DFT results

r2SCAN meta-GGA run on interstitial H in a non-crystalline In-Ga-Zn mixed oxide (In:Ga:Zn = 1:4:1 by moles of metal), 174-atom supercell, sample 5, EF at the CBM, referenced to ½H2 (remark: a learned potential made the glass; the activation energy is too high, to judge by measurements) finished: E_f + Em (lowest formation energy, long-range migration barrier), q = +1 = 0.43 eV